compound & method & remark & Eyring activation enthalpy at 298 K (single step) [kJ mol⁻¹] \\
\hline
gas-phase reaction Al(CH3CH(CH2)CH3)2I → Al(CH3CH(CH2)CH3)(CH3)I + CH3CHCH2 & ωB97M(2)//PBE0-D3(BJ) & the same calculation in ωB97M-V missed its lab check on main-group barriers & 154.0 \\